[r²SCAN+rVV10] SiOCH model surface of methylated a-SiO2 (2.8 Si-CH3/nm², 1.4 OH/nm²), tricarbonyl(trimethylenemethane)ruthenium adsorbed, cell footprint 1.45 nm² (remark: one patch of a glass that a learned potential made; the slab may have a lower form): nearest-neighbor distance from the molecule's O to surface H = 2.10 Å, net Bader charge on the adsorbed molecule = 0.00 e
[r²SCAN+rVV10] amorphous Al2O3 film surface with an areal OH density of 7.2/nm², MoO2Cl2 adsorbed on a full inhibitor layer of iodoethane (bound by EtI + H* → C2H5* + HI; 4.5 per nm²), less one molecule per cell,, cell footprint 1.11 nm² (remark: one patch of a glass that a learned potential made; the slab has a lower form): nearest-neighbor distance from the molecule's O to surface H = 1.92 Å, nearest-neighbor distance from the molecule's Mo to surface O = 2.25 Å, vertical distance of the precursor's Mo above the undisturbed layer's highest heavy atom = -0.5 Å, net Bader charge on the adsorbed molecule = -0.19 e
[r²SCAN+rVV10] amorphous Si3N4 with 4.3 NH2 and 4.3 NH per nm², tricarbonyl(2,3-dimethylbutadiene)ruthenium adsorbed on a full inhibitor layer of acetic acid (bound by AcOH + NH2* → C2H3O2* + NH3; 4.3 per nm²), 1.16 nm² cell (remark: one patch of a glass that a learned potential made; the slab has a lower form): nearest-neighbor distance from the molecule's O to surface H = 2.27 Å, vertical distance of the precursor's Ru above the undisturbed layer's highest heavy atom = 1.7 Å, net Bader charge on the adsorbed molecule = -0.01 e